Within HSE, a S-for-As substitution neighboring a vacancy on the Ga sublattice in GaAs (ground-state configuration in each charge state) (remark: it may have changed its form) is found to have a formation energy shift for q = -1 at EF = EV under -2% in-plane biaxial strain on (001), energetically preferred orientation of -368 meV.
Au on Si's site next to Se on Si's site in diamond cubic Si (Fd-3m) (in its lowest form at each charge) was studied in HSE (remark: a charge isn't stable at this strain), where its formation energy shift for q = -1 at EF = EV under -2% in-plane biaxial strain on (001), energetically preferred orientation equals 0 meV and its formation energy shift for q = -1 at EF = EV under +2% in-plane biaxial strain on (001), energetically preferred orientation equals -315 meV.